## FrVO(PO4) (space group P212121, No. 19)
r2SCAN+U results
volume magnetization μ0M: 0.081 T